Calculated properties

Compound & System & Method & Remark & log10 of the uptake rate ratio of W(110) to HfO₂ at 250 °C \\
\hline
bare W(110) surface relative to amorphous HfO₂ with 6.7 OH nm⁻² & initial uptake of MoO2Cl2 after the inhibitor butanal (100 Pa; a full layer wherever it stays), precursor partial pressure 10 Pa & transition-state theory on r2SCAN+rVV10 (no better than guessing on published processes) & this method missed its lab check on sticking probabilities; first steps on ideal surfaces, not a film's selectivity; one patch of a glass that a learned potential made; this approach missed its lab check on selectivity; uptake on HfO2 is rough; uptake on W(110) may be too high & 0.0 \\